Q: What does DFT-r2SCAN give for indium(III) antimonide [#63]?
A: The longest distance from In to its first shell of neighbours is 3.941 Å.